Calculated properties

α-cristobalite SiO2(101) with 4.9 OCH3 per nm², C atom (in CH3; bonded to 3 H, and to C of the surface) of reacted AlMe2Cl (split into CH3AlCl (on O) and C2H6 (with CH3 from the slab, with no bond to the surface)), coverage 0.61 per nm²
functional: PBEsol ΔSCF on r²SCAN+rVV10 geometries
remark: its lab check passed, but had no case like this; other products may be lower
EB(C 1s) (adsorbate-free surface E_vac = 0, calibrated to one experimental line): 289.00 eV